| compound | symmetry | method | calculated bandgap [eV] |
|---|---|---|---|
| LiBiO₂ | Ibam | r²SCAN+rVV10 | 2.56 |